HSE06 run on B-Nb2O5 in C2/c, P on O's site, on the 4e site with 2 Nb neighbours at a mean 1.93 Å (remark: this charge state isn't settled) finished: distance from the P atom to its nearest neighbour, O (charge +7) = 1.52 Å, displacement of the P atom from the lattice site (charge +7) = 2.18 Å, distance from the P atom to its nearest neighbour, O (charge +4) = 1.59 Å, displacement of the P atom from the lattice site (charge +4) = 2.03 Å, distance from the P atom to its nearest neighbour, Nb (charge -1) = 2.31 Å, displacement of the P atom from the lattice site (charge -1) = 0.71 Å
r²SCAN+rVV10 run on 5-atom Ti cluster on the clean buckled-dimer Si(100)-p(2×2) surface, energetically preferred flat adsorption geometry (remark: an atom lies within the surface; the flat form isn't level) finished: shortest Ti-Ti distance within the cluster = 2.70 Å, shortest distance to a surface Si atom = 2.42 Å, net Hirshfeld spin moment on the cluster = 3.8 μB, adhesion energy against the free cluster frozen in this shape (positive if bound) = 17.05 eV
r²SCAN-D4/SMD//B3LYP-D4 run on HF + SiH(OSiH3)3 reaction yielding SiHF(OSiH3)2 + SiH3(OH) in water, 1 M undissociated species in pure water, implicit solvent only (remark: checked against only a few measurements; the continuum hydrates HF too weakly) finished: Gibbs energy of reaction at 25 °C = -30.1 kJ/mol
ωB97M-V//ωB97X-D3(BJ) run on gas-phase dissociation SnH3Me⁺ → SnH3⁺ + CH3 (remark: not checked against measurements) finished: dissociation energy at 0 K = 1.00 eV
r²SCAN+rVV10 with HSE06 band edges run on 2H-tungsten diselenide in P63/mmc, zirconium dopant on a tungsten site, at the chemical-potential limit giving the lowest formation energy, Δμ(Zr) = -2.88 eV, Δμ(W) = 0 eV (elemental references) (remark: not checked against measurements) finished: formation energy with Fermi level at valence band top (charge -1) = 1.89 eV, formation energy with Fermi level at valence band top (charge -2) = 2.65 eV, formation energy with Fermi level in mid gap = 1.14 eV
CCSD(T) with measured sublimation enthalpies and rev-vdW-DF2's formation energy of the solid run on reaction Ni(tmeda)Cl2(g) + 2 SiH2I2(g) → NiSi(s) + tmeda(g) + SiCl2(g) + 2 H2(g) + 2 I2(g), tmeda: tetramethylethylenediamine finished: reaction enthalpy at 298 K = 3.15 eV
r2SCAN run on interstitial H in a-InGaZnO4 at a reduced density of 5.24 g/cm³, charge -1, hydroxyl O bonded to Zn at 1.96 and 2.16 Å and In at 2.22 Å, next O at 1.96 Å from H (remark: a learned potential made the glass; this method's wavenumbers just missed their lab check) finished: harmonic O-H stretch wavenumber = 3402 cm-1, O-H bond length = 0.985 Å, Bader charge of H = 0.62 e
RPBE//rev-vdW-DF2 run on CH3CH(CH3)NC(CH3)N on Al/Co-terminated CoAl(110) (remark: the same calculation in rev-vdW-DF2 missed its lab check) finished: formation energy (against CH4(g), NH3(g) and H2(g)) = 5.43 eV
rev-vdW-DF2//r²SCAN+rVV10 run on 4H-SiC(0001), with one H on each top Si atom, after adsorbing 1.0 HF per nm², reaction HF(g) → HF(surface, split or whole), 0.98 nm² surface cell (remark: r2SCAN+rVV10 missed its lab check on metals; a rebuilt layer, which a real surface needn't reach; on the hexagonally stacked one of this polytype's two terraces) finished: mean reaction energy (from zero up to this coverage) = 0.04 eV
RPBE + defect scattering theory run on RhAl in Pm-3m, Mg on Al's site (remark: not checked against measurements) finished: residual resistivity in the dilute limit = 0.713 μΩ cm per at.%
r²SCAN+rVV10 on rev-vdW-DF2 geometries run on hydroxyl-covered (0001) plane of α-phase Al2O3 with 15.3 × 10¹⁴ bridging OH groups per cm², ordered monolayer of the aminosilane C10H17NSi (O-H* + R-SiMe2(NMe2) → O-SiMe2R* + HNMe2, R = phenyl), grafting density 2.56 molecules/nm², 2 per simulation cell (remark: this kind of calculation missed its lab check; such changes were mostly too negative) finished: change in work function on coating (the step in the vacuum level, with no band bending) = 0.25 eV
rev-vdW-DF2 run on bare TiN(100), ordered monolayer of the thiol C10H5F17S (R-SH → RS* + ½ H2, R = 1H,1H,2H,2H-perfluorodecyl) (remark: this kind of calculation missed its lab check) finished: packing density with the lowest energy per molecule (out of 2.8, 3.2 and 3.74) = 3.20 molecules/nm²
r²SCAN-D4//ωB97X-D3(BJ) run on gaseous SeH(OMe), name: hydrido(methoxo)selenium (remark: not checked against measurements) finished: vertical ionization energy = 9.11 eV, adiabatic ionization energy = 8.53 eV, adiabatic electron affinity = 0.84 eV, anion vertical detachment energy = 2.17 eV
HSE06 run on substitutional gallium (Ga_Al) near the interface in an amorphous Al2O3-on-InGaZnO4 stack, both layers amorphous, 5.1 Å from interface 1 in a-Al2O3, coordinated by 5 O (remark: one site in one model) finished: net spin moment (charge state 0) = 0.00 μB, length of the Ga atom's shortest bond, to O (charge state 0) = 1.839 Å, intrinsic atomic orbital (IAO) charge of the Ga atom (charge state 0) = 1.15 e
rev-vdW-DF2 run on Co(NO)(a) → Co(a) + NO(a) on the (0001) face of cobalt (remark: this method missed its lab check; a ligand is bound by another atom than usual) finished: activation barrier from the adsorbed reactant = 0.21 eV
HSE06 (partly with r²SCAN force constants) + T-matrix and Boltzmann transport run on rutile tin dioxide, magnesium dopant on a tin site, direction-averaged, q = -2, n_def = 1e20 cm⁻³, carrier-phonon scattering not included (remark: the same calculation in r2SCAN missed its lab check on dopants that give free carriers; the defect's scattering is probably a little low) finished: lattice thermal conductivity at 300 K (with only the defect's force-constant change) = 37.5 W/(m K)